We ran GGA-PBEsol on Ti4CdCu [#65] and found that its D(E) averaged from about 0.4 eV below to about 0.4 eV above EF is 0.925 states/eV per atom. When neutral Si on the Mg site in BaMg2AgSi [#107] (25-atom simulation cell) is calculated with r2SCAN+SOC, the D(E) averaged from about 0.4 eV below to about 0.4 eV above EF is 0.394 states/eV per atom. We ran r2SCAN meta-GGA on a neutral missing B atom in SrInB2O6 [#148] (40-atom simulation cell) and found that its D(E) averaged from about 0.4 eV below to about 0.4 eV above EF is 0.399 states/eV per atom. We ran GGA-PBEsol on Te-site Cu (4-fold site) in Ga2Te5 [#87] (1 in every 20 substituted) (remark: doubtful) and found that its cell spin magnetic moment is 0.097 μ_B and its highest spin magnetic moment among all atomic sites is 0.020 μ_B. When the (010) surface of La2ZnSi [P21/m] (4.1 Å film) is calculated with GGA-PBEsol, the vacuum work function is 2.55 eV. We ran r2SCAN+D3(BJ) on Sn2PtSe5S [Cm] and found that its V/N is 24.2 A^3/atom. We ran r2SCAN+SOC on the (10-11) surface of La4InGa2 [R-3m] (4.5 Å film) and found that its vacuum work function is 2.36 eV. We ran HSE06 hybrid DFT on a (11-20) thin film of Sc4Pt2CuZn (slab thickness ca. 9 Å, Miller indices {110} in the underlying cubic lattice, Fe substitution at the outermost Cu positions) and found that its D(E) averaged from about 0.2 eV below to about 0.2 eV above EF is 0.639 states/eV per atom. When a (11-20)-oriented CsIBr2 surface [#166] (thickness t = 16.1 Å) is calculated with r2SCAN meta-GGA, the surface energy is 0.09 J/m2. We ran HSE06 hybrid DFT on Ba3Mg2Cu2Sb4 [P-3m1] and found that its calculated largest energy gap near the Fermi level is 0.741 eV and its calculated HOMO-LUMO energy gap ΔEHL is 0.741 eV. We ran r2SCAN meta-GGA on Zr-site Ca in ZrTe [#187] (with 12.5% calcium) and found that its lattice constant a is 3.854 Å, its c lattice constant is 3.889 Å, its ⟨d⟩ from the doped site to its 6 NNs is 3.016 Å and its ΔV/V (per-atom volumes) is 3.094 %. We ran GGA-PBEsol on CaMn4Al8 [#139] (remark: not the ground state; doubtful) and found that its lattice constant a is 8.733 Å and its c lattice constant is 4.903 Å.